With ωB97X-D3(BJ), we obtain for gaseous CNMe⁺ (doublet, cation of: methyl isocyanide) a Hirshfeld atomic charge of the C with no bonds to H of 0.50 e, a Hirshfeld partial charge on nitrogen of 0.07 e, a net charge on the CH3 group from Hirshfeld population analysis of 0.43 e, a Hirshfeld ρ_spin(C not bonded to H) of 1.06, an integrated spin density on the N atom (Hirshfeld partitioning) of -0.04 and a Hirshfeld spin population of the CH3 fragment of -0.01.